Relaxed structures from a DFT study of interstitial Si in MgZn3Se4 (P-43m)

They can include metastable forms and reference structures, such as a clean host or a free molecule. Learned potentials proposed many of the starting structures, and made any amorphous part.

A periodic cell (Mg12Se48SiZn36, charge +2), relaxed in r2SCAN:
97
Lattice="5.7376 11.4751 5.7376 5.7376 5.7376 -11.4751 -5.7376 11.4751 -5.7376" pbc="T T T"
Zn 2.756 16.833 -14.246
Se 4.254 12.939 -12.94
Se 4.273 24.428 -12.938
Se 1.345 15.63 -12.823
Mg 5.695 11.506 -11.429
Zn 2.897 14.291 -11.421
Mg -0.053 17.249 -11.444
Zn 2.806 20.135 -11.41
Mg 5.699 22.973 -11.435
Se 4.255 10.002 -9.993
Se 1.471 12.91 -10.003
Se -1.487 15.739 -10.008
Se 4.282 15.754 -10.023
Se 1.471 18.665 -10.003
Se 4.27 21.464 -9.996
Se 7.194 24.416 -9.992
Zn 0.028 14.36 -8.664
Zn 0.028 8.643 -8.6
Zn 2.871 11.486 -8.574
Zn 5.762 14.373 -8.602
Zn 2.885 17.201 -8.605
Zn 0.002 20.059 -8.588
Zn 5.735 20.056 -8.599
Zn 2.845 22.927 -8.6
Zn 8.589 22.938 -8.597
Zn 5.669 25.762 -8.625
Zn 5.691 8.676 -8.539
Zn 8.542 11.536 -8.526
Se -1.474 12.936 -7.29
Se 4.258 7.223 -7.211
Se 7.189 10.028 -7.172
Se 1.446 10.059 -7.168
Se 4.3 12.954 -7.22
Se 1.484 15.716 -7.221
Se 7.221 15.755 -7.202
Se 4.273 18.66 -7.208
Se 1.464 21.456 -7.202
Se 7.207 21.461 -7.214
Se 4.244 24.384 -7.202
Zn -2.964 14.424 -6.108
Zn 2.945 14.376 -5.766
Mg 0.033 17.184 -5.764
Mg 5.737 22.928 -5.751
Zn 2.87 8.652 -5.745
Mg -0.038 11.515 -5.686
Mg 5.728 11.513 -5.694
Zn 8.614 14.368 -5.729
Mg 5.759 17.224 -5.73
Zn 2.872 20.058 -5.748
Zn 8.598 20.072 -5.74
Se 1.475 7.225 -4.305
Se -1.482 9.919 -4.263
Se 4.29 9.993 -4.256
Se 1.565 12.947 -4.261
Se 7.23 12.958 -4.262
Se 4.3 15.751 -4.262
Se 10.029 15.772 -4.269
Se 1.457 18.656 -4.273
Se 7.21 18.7 -4.26
Se 4.272 21.459 -4.287
Se -4.199 12.98 -4.221
Se -1.515 15.674 -4.218
Si -1.702 13.182 -4.012
Zn 2.879 5.778 -2.925
Zn 5.769 14.35 -2.858
Zn 8.597 17.223 -2.881
Zn 2.939 17.263 -2.899
Zn -0.006 20.075 -2.887
Zn 2.842 22.913 -2.944
Zn 0.029 8.546 -2.845
Zn 2.941 11.444 -2.823
Zn 0.381 14.445 -2.777
Se 1.355 4.372 -1.565
Se 4.269 7.171 -1.455
Se 1.487 9.982 -1.484
Se -1.512 12.978 -1.533
Se 4.296 12.952 -1.454
Se 7.224 15.753 -1.472
Se 4.306 18.701 -1.472
Se 1.483 21.465 -1.491
Se 1.582 15.858 -1.361
Zn 2.888 8.595 0.004
Mg 0.042 11.435 -0.015
Mg 5.749 11.459 -0.004
Zn 2.924 14.316 0.047
Zn 8.604 14.338 -0.017
Mg 5.749 17.208 -0.011
Zn 2.833 20.018 -0.039
Mg 0.018 22.918 -0.043
Se 1.477 7.209 1.472
Se 4.273 10 1.463
Se 1.464 12.934 1.453
Se 7.197 12.948 1.453
Se 4.27 15.765 1.471
Zn 5.689 14.312 2.817
Zn 2.876 11.463 2.861
Se 4.279 12.939 4.276

A periodic cell (Mg12Se48SiZn36, charge +4), relaxed in r2SCAN:
97
Lattice="5.7376 11.4751 5.7376 5.7376 5.7376 -11.4751 -5.7376 11.4751 -5.7376" pbc="T T T"
Zn 0.126 14.319 -14.309
Se 1.475 15.763 -12.921
Zn 2.862 14.328 -11.464
Zn -2.813 14.386 -11.503
Zn 2.853 20.061 -11.464
Zn 2.84 8.633 -11.365
Mg 0.01 17.223 -11.441
Mg 5.758 22.922 -11.44
Se 7.091 18.784 -10.113
Se 4.273 10.038 -10.007
Se 1.462 12.937 -10.021
Se -1.46 15.75 -10.003
Se 4.248 15.773 -10.023
Se 1.474 18.693 -9.999
Se 4.256 21.482 -10.018
Zn 5.601 14.255 -8.713
Zn 2.853 5.874 -8.572
Zn -0.015 8.65 -8.563
Zn 2.839 11.495 -8.602
Zn -2.825 11.589 -8.646
Zn 0.023 14.354 -8.635
Zn 2.844 17.218 -8.602
Zn 5.69 20.129 -8.55
Zn 2.911 22.911 -8.569
Zn 5.644 8.687 -8.539
Se 4.295 24.457 -7.262
Se 4.288 7.222 -7.173
Se 1.482 10.01 -7.205
Se 7.213 10.004 -7.214
Se 4.257 12.939 -7.194
Se -1.432 12.951 -7.207
Se 1.471 15.742 -7.216
Se 7.165 15.744 -7.228
Mg 9.878 15.795 -7.195
Se 4.255 18.691 -7.207
Se 7.256 21.44 -7.198
Se 1.458 21.483 -7.203
Zn 8.197 13.938 -5.905
Zn -2.789 14.424 -5.852
Mg -0.002 17.195 -5.766
Zn 2.898 20.139 -5.76
Mg 5.741 22.945 -5.754
Zn 2.836 8.606 -5.719
Mg 5.665 11.405 -5.745
Mg 0.035 11.482 -5.742
Zn 2.843 14.348 -5.744
Mg 5.685 17.267 -5.696
Zn -2.828 8.567 -5.626
Si -5.576 11.637 -5.588
Se 10.214 15.95 -4.433
Se 1.455 7.191 -4.278
Se -1.431 10.011 -4.277
Se 4.237 9.98 -4.251
Se -4.256 12.945 -4.292
Se 1.475 12.951 -4.271
Se -1.464 15.733 -4.276
Se 4.257 15.749 -4.279
Se 1.537 18.655 -4.299
Se 7.174 18.7 -4.254
Se 7.106 12.86 -4.181
Se 4.241 21.505 -4.235
Zn 0.025 19.904 -3.042
Zn 0.123 2.9 -2.926
Zn 2.881 5.757 -2.901
Zn 0.02 8.586 -2.873
Zn 5.74 8.608 -2.887
Zn 2.861 11.48 -2.888
Zn 0.019 14.327 -2.887
Zn -2.818 5.725 -2.838
Zn -2.8 11.371 -2.827
Zn 5.692 14.415 -2.834
Zn 2.907 17.189 -2.826
Se 1.473 4.298 -1.479
Se -1.468 7.228 -1.47
Se 4.285 7.203 -1.48
Se 1.459 10.029 -1.474
Se -1.523 12.978 -1.53
Se 4.26 12.952 -1.48
Se 1.45 15.759 -1.483
Se 7.261 15.767 -1.524
Se -1.482 18.696 -1.485
Se 4.239 18.715 -1.45
Se 1.348 21.665 -1.29
Zn 2.797 8.529 -0.11
Mg -0.088 11.482 -0.088
Zn 2.904 14.388 -0.055
Mg -0.015 5.751 -0.026
Mg 5.759 11.521 -0.041
Mg 5.739 17.196 -0.01
Se 7.232 12.957 1.419
Se 1.457 7.216 1.454
Se 4.263 9.996 1.473
Se 4.281 15.697 1.496
Se 1.483 18.646 1.478
Zn 2.439 11.297 2.408
Zn 2.795 5.667 2.769
Se 4.482 12.797 4.46

A periodic cell (Mg12Se48SiZn36), relaxed in r2SCAN:
97
Lattice="5.7376 11.4751 5.7376 5.7376 5.7376 -11.4751 -5.7376 11.4751 -5.7376" pbc="T T T"
Mg 0.065 17.272 -17.134
Se 1.385 19.06 -15.793
Zn 2.762 16.168 -14.257
Se 4.263 12.86 -12.868
Se 4.263 24.454 -12.912
Se 1.227 15.345 -12.703
Mg -0.009 17.213 -11.476
Mg 5.681 17.264 -11.529
Mg 5.683 22.909 -11.483
Zn 2.873 8.61 -11.427
Mg 5.733 11.431 -11.387
Zn 2.783 20.215 -11.374
Zn 2.892 14.173 -11.321
Se 7.188 12.978 -9.993
Se -1.451 15.727 -10.001
Se 4.254 15.762 -10.031
Se 1.45 18.685 -10.009
Se 7.185 18.691 -10.019
Se 7.132 24.345 -9.99
Se 4.182 10.056 -9.928
Se 1.429 12.862 -9.903
Se 4.238 21.522 -9.928
Zn 2.867 5.769 -8.567
Zn 8.604 11.541 -8.595
Zn -0.014 14.329 -8.589
Zn 5.738 14.391 -8.595
Zn 2.848 17.204 -8.607
Zn 8.604 17.257 -8.581
Zn 5.72 20.07 -8.591
Zn 2.777 22.949 -8.562
Zn 8.579 22.927 -8.579
Zn 5.57 25.656 -8.623
Zn 0.025 8.69 -8.529
Zn 5.642 8.76 -8.479
Zn 2.775 11.441 -8.455
Se 4.251 7.251 -7.155
Se 7.182 10.121 -7.152
Se -1.511 12.965 -7.218
Se 4.266 12.971 -7.219
Se 1.452 15.755 -7.201
Se 7.205 15.785 -7.186
Se 4.248 18.674 -7.199
Se 10.026 18.692 -7.158
Se 1.42 21.459 -7.182
Se 7.192 21.456 -7.179
Se 4.16 24.347 -7.141
Se 1.329 10.116 -7.022
Zn -2.821 14.517 -5.85
Zn 2.868 14.338 -5.756
Mg 0.023 17.283 -5.751
Zn 2.829 2.88 -5.698
Mg -0.011 5.753 -5.715
Zn 2.816 8.685 -5.71
Mg 5.702 11.56 -5.686
Zn 8.608 14.389 -5.717
Mg 5.745 17.254 -5.709
Zn 2.866 20.088 -5.724
Mg 5.72 22.93 -5.714
Mg -0.327 11.605 -5.394
Se -1.334 9.437 -4.389
Se 1.57 7.132 -4.278
Se 4.286 15.729 -4.306
Se -1.454 15.86 -4.278
Se 4.267 10.038 -4.246
Se 1.502 12.985 -4.235
Se 7.203 12.996 -4.241
Se 10.024 15.779 -4.237
Se 1.461 18.722 -4.247
Se 7.199 18.718 -4.212
Se 4.251 21.479 -4.242
Si -2.241 12.437 -3.505
Zn 2.91 17.216 -2.952
Zn 2.943 5.732 -2.876
Zn 5.705 8.604 -2.864
Zn 0.133 14.528 -2.916
Zn 2.851 22.954 -2.864
Zn -0.006 2.888 -2.841
Zn 0.119 8.382 -2.781
Zn 2.875 11.496 -2.843
Zn 5.727 14.374 -2.835
Zn -0.004 20.119 -2.83
Se 4.302 18.615 -1.558
Se 1.442 4.365 -1.518
Se 1.43 10.015 -1.473
Se 4.245 7.242 -1.447
Se 4.267 12.961 -1.438
Se -1.396 13.303 -1.394
Se 1.553 15.844 -1.448
Se 7.202 15.76 -1.445
Se 1.479 21.488 -1.409
Zn 2.799 19.86 -0.106
Zn 2.844 8.646 0.024
Mg 5.718 11.476 0.022
Zn 2.874 14.372 0.018
Se 4.253 10.028 1.503
Se 7.17 12.945 1.496
Se 4.262 15.755 1.496

A periodic cell (Mg12Se48SiZn36, charge -2), relaxed in r2SCAN:
97
Lattice="5.7376 11.4751 5.7376 5.7376 5.7376 -11.4751 -5.7376 11.4751 -5.7376" pbc="T T T"
Se 1.505 15.64 -13.131
Se 4.13 18.799 -12.947
Mg -0.042 17.131 -11.693
Zn 2.462 20.3 -11.559
Mg 0.024 11.502 -11.505
Zn -2.846 14.355 -11.505
Zn 2.933 14.384 -11.53
Mg 5.68 22.893 -11.514
Mg 5.529 17.293 -11.444
Se 2.057 17.535 -10.357
Si 0.718 19.411 -10.263
Se 4.221 10.047 -10.106
Se 1.521 12.969 -10.069
Se 4.18 21.463 -10.059
Se 4.481 15.524 -9.961
Se -1.457 15.752 -10.037
Se 7.165 18.685 -10.028
Zn 5.733 8.617 -8.768
Zn 0.046 14.356 -8.684
Zn 5.663 20.079 -8.666
Zn 5.771 25.756 -8.736
Zn 0.11 8.68 -8.568
Zn 2.814 11.447 -8.589
Zn -2.832 11.486 -8.644
Zn 8.563 17.224 -8.603
Zn 2.877 22.947 -8.61
Zn 5.835 14.17 -8.514
Zn 3.067 16.844 -8.37
Se 4.286 7.113 -7.515
Se 7.126 10.215 -7.527
Se -1.415 12.936 -7.262
Se 7.17 21.496 -7.288
Se 4.298 24.44 -7.252
Se 1.608 9.926 -7.178
Se 4.264 12.886 -7.154
Se 7.201 15.725 -7.192
Se 4.233 18.67 -7.207
Se 1.446 15.626 -7.08
Se 1.552 21.646 -6.987
Mg 0.085 11.409 -5.859
Zn -2.821 8.595 -5.775
Zn -2.818 14.328 -5.8
Zn 8.591 14.281 -5.772
Mg 5.697 17.193 -5.759
Mg 0.031 17.264 -5.758
Zn 8.562 20.109 -5.787
Mg 0.14 5.802 -5.73
Mg 5.727 11.358 -5.717
Zn 2.872 14.237 -5.655
Zn 2.901 20.089 -5.676
Zn 4.085 7.992 -5.14
Se -4.225 12.931 -4.371
Se 10.011 15.679 -4.378
Se -1.426 15.752 -4.352
Se 7.155 18.687 -4.357
Se 1.69 7.268 -4.329
Se -1.408 10.002 -4.333
Se 1.363 12.941 -4.253
Se 7.196 12.911 -4.291
Se 4.263 15.718 -4.261
Se 4.334 21.494 -4.268
Se 1.496 18.684 -4.238
Se 4.205 10.247 -4.063
Zn 0.136 8.619 -2.955
Zn 8.567 17.168 -3.039
Zn 0.02 2.919 -2.857
Zn 2.907 5.765 -2.854
Zn -2.826 11.484 -2.921
Zn -0.083 14.334 -2.868
Zn 5.737 14.313 -2.869
Zn 0.004 20.106 -2.872
Zn 2.728 11.595 -2.776
Zn 2.898 17.206 -2.828
Zn 5.749 8.832 -2.564
Se -1.418 7.223 -1.571
Se 1.502 4.288 -1.467
Se 1.449 15.732 -1.492
Se 7.226 15.736 -1.526
Se -1.465 18.666 -1.526
Se 4.339 18.678 -1.484
Se 1.502 21.489 -1.504
Se 4.222 7.264 -1.359
Se 1.355 10.105 -1.415
Se 4.234 13.008 -1.416
Mg -0.008 5.761 -0.051
Zn 2.794 8.705 -0.013
Zn 2.851 14.407 0.038
Mg 5.691 11.57 0.079
Se 1.481 18.62 1.345
Se 1.484 7.226 1.382
Se 4.327 15.794 1.441
Se 4.245 10.038 1.487
Se 7.225 13 1.49
Zn 2.939 5.806 2.68
Zn 2.882 17.229 2.824
Se 4.254 12.967 4.238
Mg 5.736 11.473 5.684

A periodic cell (Mg12Se48SiZn36, charge -1, atomic moments summing to 0.4 μB), relaxed in r2SCAN:
97
Lattice="5.7376 11.4751 5.7376 5.7376 5.7376 -11.4751 -5.7376 11.4751 -5.7376" pbc="T T T"
Zn 2.852 11.486 -14.322
Zn 0.003 14.361 -14.342
Zn 3.142 16.799 -14.028
Se 4.271 12.878 -12.859
Se 4.278 18.663 -12.888
Se 4.254 24.437 -12.928
Se 1.451 15.632 -12.787
Mg 0.021 17.274 -11.492
Zn 2.845 20.095 -11.464
Mg 5.727 22.971 -11.468
Zn 2.884 8.637 -11.436
Mg 5.749 11.384 -11.416
Zn 2.892 14.263 -11.367
Mg 5.754 17.2 -11.438
Si 6.823 8.004 -10.329
Se -1.432 15.763 -10.083
Se 1.4 12.948 -9.977
Se 7.2 12.938 -9.987
Se 4.276 15.744 -9.97
Se 1.467 18.707 -9.975
Se 7.2 18.693 -9.996
Se 4.267 21.491 -10.002
Se 7.197 24.433 -9.995
Se 4.125 10.116 -9.923
Zn 2.871 5.776 -8.584
Zn -0.006 8.647 -8.573
Zn -2.89 11.53 -8.582
Zn 8.594 11.462 -8.582
Zn 5.745 14.339 -8.57
Zn -0.029 14.383 -8.625
Zn 2.871 17.228 -8.581
Zn 8.61 17.252 -8.577
Zn 5.727 20.089 -8.603
Zn 2.865 22.963 -8.604
Zn 5.618 8.654 -8.499
Zn 2.756 11.546 -8.53
Se 4.245 12.969 -7.166
Se -1.532 13.084 -7.241
Se 1.461 15.754 -7.209
Se 7.209 15.767 -7.184
Se 4.266 18.701 -7.186
Se 1.467 21.513 -7.188
Se 7.194 21.478 -7.204
Se 4.263 24.426 -7.211
Se 4.189 7.251 -7.121
Se 1.337 10.12 -7.13
Se 7.183 10.065 -7.121
Zn -3.017 14.671 -5.943
Mg -5.698 11.458 -5.757
Mg -0.016 5.753 -5.735
Zn -2.851 8.621 -5.713
Zn 2.804 8.737 -5.75
Mg 5.724 11.533 -5.682
Zn 2.817 14.344 -5.711
Zn 8.618 14.377 -5.708
Mg -0.001 17.218 -5.747
Mg 5.729 17.226 -5.709
Zn 2.872 20.114 -5.71
Mg 5.725 22.949 -5.744
Mg -0.276 11.532 -5.636
Se -3.45 11.816 -4.591
Se 1.528 7.219 -4.36
Se 1.396 12.929 -4.266
Se 4.246 15.742 -4.261
Se -1.465 15.794 -4.276
Se 1.475 18.67 -4.3
Se -1.235 9.688 -4.158
Se 4.247 10.051 -4.245
Se 7.208 12.988 -4.233
Se 10.014 15.783 -4.245
Se 7.192 18.706 -4.244
Se 4.258 21.516 -4.25
Zn 2.987 5.849 -3.033
Zn 5.735 8.655 -2.853
Zn 2.814 11.483 -2.859
Zn -0.056 14.347 -2.881
Zn 2.849 17.21 -2.868
Zn 0.003 20.044 -2.893
Zn 5.717 14.365 -2.84
Zn 0.167 8.378 -2.733
Se 1.416 4.547 -1.763
Se 1.468 21.417 -1.551
Se 4.287 7.236 -1.472
Se 4.23 12.956 -1.464
Se 1.425 15.752 -1.478
Se 7.191 15.765 -1.464
Se 4.258 18.673 -1.485
Se 1.489 9.977 -1.418
Zn 2.897 8.606 0.045
Mg 5.709 11.492 0.004
Zn 2.827 14.367 -0.009
Zn 8.596 14.356 -0.015
Se 7.183 12.968 1.449
Se 4.217 15.771 1.442
Se 4.269 10.02 1.497
Zn 5.722 14.391 2.833
Se 4.279 12.978 4.266

A periodic cell (Mg12Se48SiZn36, charge +1, atomic moments summing to 0.6 μB), relaxed in r2SCAN:
97
Lattice="5.7376 11.4751 5.7376 5.7376 5.7376 -11.4751 -5.7376 11.4751 -5.7376" pbc="T T T"
Se 1.381 18.955 -15.715
Se 4.263 12.883 -12.89
Se 4.271 24.455 -12.917
Se 1.363 15.527 -12.832
Se 4.259 18.962 -12.841
Mg 0.001 17.246 -11.473
Mg 5.705 17.224 -11.501
Mg 5.693 22.929 -11.474
Mg 5.739 11.445 -11.41
Zn 2.891 14.228 -11.354
Zn 2.74 20.244 -11.333
Se 4.199 10.041 -9.971
Se 7.189 12.976 -9.994
Se -1.423 15.713 -10.019
Se 4.254 15.76 -10.011
Se 1.45 18.686 -9.978
Se 7.188 18.678 -10.021
Se 7.166 24.36 -9.992
Se 1.436 12.89 -9.947
Se 4.261 21.513 -9.937
Zn 2.856 5.754 -8.587
Zn 0.022 8.647 -8.58
Zn 8.597 11.552 -8.584
Zn -0.005 14.323 -8.584
Zn 5.741 14.382 -8.587
Zn 2.853 17.197 -8.584
Zn 8.6 17.232 -8.588
Zn 5.728 20.054 -8.589
Zn 2.815 22.949 -8.569
Zn 8.593 22.911 -8.583
Zn 5.621 25.7 -8.622
Zn 5.62 8.775 -8.466
Zn 2.82 11.47 -8.515
Se 4.245 7.236 -7.176
Se 7.175 10.118 -7.154
Se -1.505 12.945 -7.195
Se 4.258 12.973 -7.211
Se 1.447 15.742 -7.194
Se 7.207 15.771 -7.187
Se 4.256 18.668 -7.195
Se 10.029 18.674 -7.172
Se 7.199 21.449 -7.192
Se 1.441 21.469 -7.187
Se 4.221 24.365 -7.16
Se 1.394 10.066 -7.109
Zn -2.837 14.49 -5.833
Zn 2.855 2.86 -5.716
Mg 0.007 5.72 -5.721
Zn 2.849 8.662 -5.716
Mg -5.693 11.483 -5.699
Mg 5.701 11.561 -5.682
Zn 2.853 14.334 -5.744
Zn 8.611 14.384 -5.715
Mg 5.734 17.224 -5.713
Mg 0.013 17.257 -5.744
Zn 2.863 20.077 -5.736
Zn 8.601 20.062 -5.718
Mg 5.733 22.916 -5.721
Mg -0.157 11.516 -5.563
Se -1.249 9.43 -4.483
Se 1.583 7.11 -4.281
Se 4.278 15.704 -4.295
Se -1.468 15.826 -4.251
Se 1.462 18.701 -4.258
Se 4.257 21.469 -4.254
Se 4.266 10.034 -4.247
Se 1.473 12.959 -4.227
Se 7.22 12.982 -4.242
Se 10.026 15.771 -4.239
Se 7.203 18.691 -4.244
Si -2.174 12.574 -3.548
Zn -2.781 10.342 -2.956
Zn 2.893 17.194 -2.955
Zn 2.964 5.703 -2.865
Zn 0.124 14.495 -2.878
Zn -0.011 20.1 -2.862
Zn 2.862 22.938 -2.871
Zn 0.164 8.365 -2.773
Zn 5.704 8.613 -2.848
Zn 2.879 11.486 -2.841
Zn 5.738 14.352 -2.838
Se 4.314 18.581 -1.568
Se 1.445 4.324 -1.507
Se 1.44 10.005 -1.471
Se 7.218 15.74 -1.453
Se 4.252 7.23 -1.442
Se 4.268 12.948 -1.445
Se 1.532 15.816 -1.437
Se 1.482 21.468 -1.437
Zn 2.79 19.832 -0.167
Zn 2.856 8.637 0.03
Mg 5.732 11.474 0.016
Zn 2.88 14.348 0.016
Se 4.259 10.026 1.491
Se 7.198 12.936 1.485
Se 4.268 15.738 1.489
Zn 5.734 14.33 2.873

A periodic cell (Mg12Se48SiZn36, charge +3, atomic moments summing to 0.6 μB), relaxed in r2SCAN:
97
Lattice="5.7376 11.4751 5.7376 5.7376 5.7376 -11.4751 -5.7376 11.4751 -5.7376" pbc="T T T"
Se 1.452 18.807 -15.645
Zn 0.067 14.311 -14.332
Zn 2.885 17.146 -14.302
Se 4.225 18.691 -12.967
Se 4.243 12.944 -12.95
Se 1.444 15.744 -12.931
Mg 5.705 11.487 -11.481
Zn -2.847 14.348 -11.5
Zn 2.856 14.325 -11.464
Mg 5.671 17.194 -11.523
Zn 2.837 20.054 -11.451
Mg 5.728 22.922 -11.472
Zn 2.846 8.605 -11.379
Mg -0.016 17.202 -11.442
Se 4.242 10.035 -9.994
Se 1.439 12.94 -10.015
Se 7.185 12.948 -10.012
Se -1.494 15.737 -9.997
Se 4.254 15.744 -10.004
Se 1.45 18.673 -9.992
Se 4.242 21.479 -10.015
Se 7.192 24.371 -10.005
Zn 8.366 17.24 -8.843
Zn 8.531 11.442 -8.654
Zn 2.821 5.81 -8.576
Zn -0.042 8.621 -8.577
Zn 2.813 11.498 -8.592
Zn -0.026 14.331 -8.617
Zn 5.668 14.292 -8.646
Zn 2.833 17.19 -8.606
Zn 5.687 20.11 -8.58
Zn 2.887 22.906 -8.557
Zn 8.613 22.915 -8.587
Zn 5.61 8.717 -8.486
Se 4.25 7.197 -7.174
Se 1.448 10 -7.201
Se 7.202 10.025 -7.171
Se -1.501 12.921 -7.201
Se 4.251 12.94 -7.198
Se 1.454 15.705 -7.223
Se 7.24 15.732 -7.207
Se 4.268 18.652 -7.23
Se 7.234 21.42 -7.195
Se 1.446 21.459 -7.197
Se 4.282 24.428 -7.237
Se 10.143 18.517 -7.053
Zn -2.828 14.406 -5.798
Mg -0.044 17.145 -5.796
Zn 2.898 20.089 -5.79
Zn 2.825 8.602 -5.717
Mg 5.673 11.442 -5.734
Mg -0.011 11.468 -5.735
Zn 2.836 14.329 -5.734
Mg 5.712 17.215 -5.727
Mg 5.74 22.928 -5.746
Zn 8.428 14.148 -5.632
Si -5.529 11.613 -5.541
Se 10.074 15.83 -4.391
Se 1.559 18.545 -4.398
Se 1.435 7.198 -4.267
Se -1.504 10.001 -4.285
Se 4.237 9.982 -4.257
Se 1.451 12.932 -4.27
Se 4.274 15.711 -4.283
Se 7.16 18.677 -4.256
Se 4.232 21.474 -4.265
Se 7.123 12.862 -4.174
Se -1.485 15.739 -4.249
Zn 0.153 19.861 -3.077
Zn 0.086 2.864 -2.88
Zn 2.851 5.751 -2.885
Zn -0.02 8.593 -2.873
Zn 5.714 8.593 -2.873
Zn 2.846 11.463 -2.884
Zn -0.004 14.316 -2.881
Zn 2.904 17.159 -2.855
Zn 2.86 22.981 -2.914
Zn 5.692 14.362 -2.822
Se 1.452 4.285 -1.459
Se 4.25 7.202 -1.466
Se 1.442 10.011 -1.476
Se 4.241 12.924 -1.466
Se 1.446 15.744 -1.487
Se 7.221 15.741 -1.492
Se -1.481 18.707 -1.486
Se 4.233 18.674 -1.458
Se 1.342 21.452 -1.494
Zn 2.802 8.566 -0.058
Mg 5.732 11.479 -0.018
Zn 2.894 14.383 -0.047
Mg 5.724 17.186 0.012
Zn 2.851 20.029 0.046
Se 7.203 12.935 1.431
Se 1.382 13.028 1.382
Se 4.261 9.983 1.497
Se 4.273 15.686 1.509
Mg 4.277 9.975 4.228

A periodic cell (Mg6Se24SiZn18, charge +2), relaxed in r2SCAN:
49
Lattice="-5.7376 -5.7376 5.7376 -5.7376 5.7376 5.7376 -5.7376 0 -11.4751" pbc="T T T"
Zn -8.597 0.012 -8.546
Se -9.98 -1.452 -7.198
Se -7.162 1.492 -7.195
Zn -8.548 -2.839 -5.778
Mg -11.438 0.04 -5.725
Mg -5.738 -0.015 -5.722
Zn -8.58 2.877 -5.708
Si -12.323 -4.668 -4.672
Se -9.972 -4.294 -4.303
Se -12.891 -1.447 -4.266
Se -9.937 1.457 -4.27
Se -12.842 4.277 -4.331
Se -7.187 -1.488 -4.246
Zn -2.993 0.028 -2.993
Zn -8.536 0.027 -2.854
Zn -11.357 -2.785 -2.792
Zn -14.299 -0.007 -2.84
Zn -11.315 2.836 -2.84
Se -7.198 -4.259 -1.478
Se -15.7 -1.485 -1.478
Se -4.209 -1.48 -1.466
Se -12.903 1.509 -1.509
Se -7.158 1.511 -1.455
Se -9.934 -1.406 -1.432
Se -9.955 4.277 -1.423
Zn -8.558 -2.843 -0.005
Mg -5.78 -0.057 -0.031
Mg -11.454 0.044 0
Zn -8.568 2.859 0.039
Se -10.02 -4.209 1.437
Se -4.198 1.361 1.356
Se -7.171 -1.501 1.527
Se -12.91 -1.448 1.453
Se -9.961 1.475 1.481
Se -7.132 4.27 1.559
Zn -5.479 2.758 2.76
Zn -5.634 -2.856 2.859
Zn -11.456 -2.819 2.883
Zn -14.298 -0.058 2.895
Zn -8.564 0.028 2.861
Zn -11.449 2.834 2.851
Se -7.131 -4.322 4.279
Se -9.961 -1.428 4.271
Se -7.123 1.547 4.251
Mg -6.715 4.57 4.541
Zn -8.615 -2.796 5.743
Mg -11.48 0.008 5.725
Zn -8.683 2.747 5.76
Se -9.99 1.42 7.235

A periodic cell (Mg6Se24SiZn18, charge +4), relaxed in r2SCAN with forces of up to 0.13 eV/Å left:
49
Lattice="-5.7376 -5.7376 5.7376 -5.7376 5.7376 5.7376 -5.7376 0 -11.4751" pbc="T T T"
Se -7.128 -1.386 -9.96
Zn -8.495 -0.046 -8.498
Se -7.15 1.501 -7.174
Se -9.98 -1.377 -7.128
Zn -8.646 -2.903 -5.77
Mg -5.646 0.033 -5.765
Mg -11.41 -5.69 -5.743
Zn -8.519 2.929 -5.744
Se -10.048 1.616 -4.316
Se -9.944 -4.254 -4.24
Se -12.895 -1.439 -4.212
Se -7.159 -1.439 -4.241
Zn -8.941 -0.078 -3.212
Zn -11.467 -2.921 -2.914
Zn -14.282 0.027 -2.819
Zn -2.764 0.117 -2.781
Zn -11.473 2.93 -2.787
Se -9.922 -1.468 -1.464
Mg -7.12 -1.394 -1.525
Se -7.155 -4.217 -1.423
Se -15.675 -1.436 -1.445
Se -12.898 1.502 -1.422
Se -9.905 4.258 -1.426
Se -4.36 -1.202 -1.204
Se -6.946 1.387 -1.227
Zn -8.743 -3.023 0.044
Mg -11.486 -0.03 0.008
Zn -8.526 2.974 0.098
Si -5.524 0.225 0.215
Se -6.964 -1.232 1.378
Se -9.882 1.411 1.395
Se -4.223 1.528 1.521
Se -9.991 -4.273 1.572
Se -12.883 -1.487 1.555
Se -7.184 4.356 1.553
Zn -11.581 2.507 2.529
Zn -11.351 -2.776 2.93
Zn -5.558 -2.828 2.931
Zn -14.345 -0.019 2.851
Zn -8.54 0.117 2.964
Zn -5.755 2.989 2.98
Se -7.117 -4.156 4.274
Se -9.913 -1.391 4.293
Se -7.236 1.613 4.321
Zn -8.475 -2.76 5.711
Mg -5.795 0.077 5.749
Mg -11.381 0.035 5.82
Zn -8.546 2.923 5.929
Se -9.944 1.502 7.268
